O$_6$ScTaYb$_2$ in P2$_1$/c, No. 14 / r2SCANh / enthalpy of formation: -3.5 eV atom⁻¹
Ga$_2$GeLi$_2$O$_8$Ti in P222$_1$, No. 17 / DFT-r2SCAN / enthalpy of formation: -2.3 eV atom⁻¹
GePtSn in F-43m, No. 216 / DFT-r2SCAN / enthalpy of formation: -0.3 eV atom⁻¹
Ag3Ga2Te5 in C2 / DFT-r2SCAN / enthalpy of formation: -0.3 eV atom⁻¹
Mg$_{15}$O$_{18}$V$_2$ in C2/m, No. 12 / r2SCAN+U / enthalpy of formation: -2.9 eV atom⁻¹
CSi in P3m1, No. 156 / DFT-r2SCAN / enthalpy of formation: -0.2 eV atom⁻¹; vs measured: CSi (cubic, beta, F-43m): formation enthalpy = -0.338 eV/atom (298.15 K)
Sr3Nb2O8 in R-3m / DFT-r2SCAN / enthalpy of formation: -3.1 eV atom⁻¹
Fe3Au2Al2 in I4/mmm / DFT-r2SCAN / enthalpy of formation: -0.1 eV atom⁻¹